First-principles data

Q: What does DFT-LDA give for AgAuSb₃ (C2, No. 5)?
A: The density of states within about 0.2 eV of the Fermi level is 0.435 states/eV per atom.

Q: What does revPBE give for a sheet of Fe2SbPSe6?
A: The density of states within about 0.2 eV of the Fermi level is 0.800 states/eV per atom, the spin polarisation near the Fermi level is -89.71 % and the largest spin moment on one atom is 0.912 μB.

Task: estimate the DFT-LDA result for CoFe₂Mn (C2/m, No. 12) (-3.6% uniaxial strain along [100], other dimensions held).
Answer: density of states within about 0.2 eV of the Fermi level 1.003 states/eV per atom, spin polarisation near the Fermi level 35.32 % and largest spin moment on one atom 2.478 μB

Task: estimate the GGA-PBE result for C₂MoV (R3̄m, No. 166) (at 9 GPa).
Answer: density of states within about 0.2 eV of the Fermi level 0.566 states/eV per atom and mean Fermi velocity 5.041 10⁵ m/s

Q: What does GGA-PBEsol give for AgGaO₆Ti₂ (P4/mmm, No. 123)?
A: The density of states within about 0.2 eV of the Fermi level is 0.255 states/eV per atom.

Task: estimate the PBE+rVV10L result for InO₃W (Pm3̄m, No. 221) (remark: doubtful).
Answer: density of states within about 0.2 eV of the Fermi level 0.242 states/eV per atom

Q: What does LDA (VWN) give for CoNi₃Si₄ (R3, No. 146)?
A: The density of states within about 0.2 eV of the Fermi level is 0.281 states/eV per atom.

Task: estimate the LDA (VWN) result for hcp Al (at 4.5 GPa).
Answer: density of states within about 0.2 eV of the Fermi level 0.407 states/eV per atom and mean Fermi velocity 14.54 10⁵ m/s

Q: What does r²SCAN give for Al₂Cu₅Pt (R3̄m, No. 166) (at 6 GPa)?
A: The density of states within about 0.2 eV of the Fermi level is 0.238 states/eV per atom.

Q: What does GGA-PBE give for CuFeRe₂ (Pmm2, No. 25) (-1.2% uniaxial strain along [001])?
A: The density of states within about 0.2 eV of the Fermi level is 0.763 states/eV per atom, the mean Fermi velocity is 3.717 10⁵ m/s, the spin polarisation near the Fermi level is -7.33 %, the largest spin moment on one atom is 1.638 μB, the energy relative to the unstrained cell is 1.799 meV/atom and the uniaxial stress, positive in tension is -3.615 GPa.

Task: estimate the RPBE result for CoFeP (Amm2, No. 38).
Answer: density of states within about 0.2 eV of the Fermi level 0.514 states/eV per atom, spin polarisation near the Fermi level -71.44 % and largest spin moment on one atom 2.105 μB

Q: What does r²SCAN+D3(BJ) give for Ge₃Pb₂Sn (I4̄m2, No. 119) (+1.5% biaxial strain in the (001) plane)?
A: The density of states within about 0.2 eV of the Fermi level is 0.132 states/eV per atom.